First-principles data

| Crystal | Symmetry | Case | Theory | Remark | Formation enthalpy [eV per atom] | experiment |
|---|---|---|---|---|---|---|
| zinc nitride (ZnN6) | #14 | - | r2SCAN+D3(BJ) | doubtful: it includes the strain energy of another functional's geometry | 0.32 | ZnN6 (phase not stated): formation enthalpy 52 kcal/mol (298.15 K) |
| AsS | #15 | - | PET-OMat-S (machine-learned potential) | doubtful: it includes the strain energy of another functional's geometry | -0.10 | formation enthalpy -31 kJ/mol (β, 298.15 K) |
| sodium uranium sulfide (NaUS4) | #166 | - | DFT (r2SCAN) | - | -1.03 | - |
| cobalt manganese boride (CoMn7B4) | #38 | - | DFT (PBEsol) | doubtful | -0.45 | - |
| HfV3In2C2 | P3m1 | - | DFT (PBEsol) | - | -0.47 | - |
| magnesium vanadium oxide (Mg3V2O8) | #166 | - | DFT (r2SCAN) | - | -2.73 | - |
| TaTi2W3Al2 intermetallic | #5 | - | DFT (LDA) | doubtful: it includes the strain energy of another functional's geometry | -0.13 | - |
| palladium chromium selenide (PdCrSe4) | #10 | ferromagnetic order | r2SCAN+rVV10 | doubtful: it includes the strain energy of another functional's geometry | -0.48 | - |
| BaLaO6I | #149 | - | hybrid DFT (HSE06) | doubtful: it includes the strain energy of another functional's geometry | -1.94 | - |
| Pd6Co intermetallic | #12 | - | MACE-MPA-0 (machine-learned potential) | - | 0.01 | - |
| Ag7Cu intermetallic | #225 | - | hybrid DFT (HSE06) | doubtful: it includes the strain energy of another functional's geometry | 0.04 | - |
| CoCuAl intermetallic | #107 | - | PET-OMat-S (machine-learned potential) | - | -0.21 | - |
| InSeBr | #186 | - | r2SCAN+D3(BJ) | - | -0.93 | - |
| titanium vanadium oxide (TiVO3) | #221 | - | DFT (r2SCAN) | not the ground state; doubtful | -2.27 | - |
| Sr2AgMg intermetallic | #11 | - | WC | - | -0.18 | - |
| Al7PAs4Sb2 | #160 | - | r2SCAN+D3(BJ)-ATM | - | -0.48 | - |
| potassium sodium barium bromide (KNaBa2Br6) | #146 | - | DFT (r2SCAN) | - | -2.34 | - |
| thulium indium telluride (TmInTe2) | #166 | - | MACE-MPA-0 (machine-learned potential) | - | -0.97 | - |
| V5Ta intermetallic | #189 | - | r2SCAN-L | - | 0.29 | - |
| Sc2Ag intermetallic | #139 | - | TPSS | - | -0.13 | - |
| SrAlB2O6 | #148 | - | DFT (PBEsol) | - | -2.62 | - |
| zinc copper aluminum selenide (ZnCu2Al2Se6) | #1 | - | PET-OMat-S (machine-learned potential) | - | -0.53 | - |
| zinc tin oxide (ZnSnO3) | #167 | - | MACE-MPA-0 (machine-learned potential) | - | -1.66 | - |
| K3MgZn2Sb3O12 | #5 | - | DFT (r2SCAN) | doubtful: it includes the strain energy of another functional's geometry | -1.71 | - |